formula; symmetry; functional; result
monoclinic HfSnO4; P2/c, monoclinic; derived from HSE06, and from the study of self-trapping (r2SCAN+rVV10, with the carrier's self-interaction removed), with any spin-orbit correction; calculated Eg (incl. any SOC shift) − STH level depth 3.38 eV
InTe3; P1; DFT (r2SCAN); "volumetric mass density 5.23 g/cc; energy relative to competing phases 33 meV per atom; atomization energy per atom 2.55 eV/atom"
rhombohedral TaV2C2(01-18) surface; R-3m, rhombohedral; DFT (LDA); surface energy per unit area 2.63 J/m2
cubic Ce2Y2O7; Fd-3m, cubic; G₀W₀@r2SCAN (with r2SCAN's spin-orbit coupling added); "calculated minimum direct band gap (G0W0+SOC) 3.24 eV; calculated G0W0+SOC direct–fundamental gap difference 0.16 eV"